{"compound": "alpha-aluminium oxide", "system": "Hf substituting for Al (Hf_Al), charge 0, spin 1/2, about C3 symmetry, nucleus: Al with 6 O at 1.86 to 2.00 Å, 2.78 Å from the atom with the most spin", "method": "HSE06", "e²qQ/h of ²⁷Al [MHz]": 2.25, "quadrupolar asymmetry parameter η_Q": 0.00, "N↑ − N↓ in the atom's Voronoi cell [electrons]": 0.009, "atomic s spin population ρ_s (PAW sphere) [electrons]": -0.001, "d-projected spin magnetization within the atom's PAW sphere [electrons]": 0.002}
{"compound": "wurtzite aluminum nitride", "space_group": "P63mc, no. 186", "system": "Si substituting for N (Si_N), charge +2, spin 3/2, about C3v symmetry, nucleus: Al with 4 N at 1.86 to 2.11 Å, 1 Si at 2.42 Å and 3 Al at 2.61 Å, 2.42 Å from the atom with the most spin", "method": "HSE06", "e²qQ/h of ²⁷Al [MHz]": 12.5, "quadrupolar asymmetry parameter η_Q": 0.00, "N↑ − N↓ in the atom's Voronoi cell [electrons]": 0.073, "atomic s spin population ρ_s (PAW sphere) [electrons]": -0.004, "p-orbital spin population in the atom's PAW sphere [electrons]": 0.013, "d-projected spin magnetization within the atom's PAW sphere [electrons]": 0.019}